HSE06 on r2SCAN+rVV10 geometries gives a free-standing (010) film of 6 cation layers cut from monoclinic (P21/c) Hf0.5Zr0.5O2 (Hf and Zr in alternate planes, bare) (remark: not checked against measurements; the k-mesh can miss a band edge) an average bulk-based EA of the two surfaces of 3.56 eV.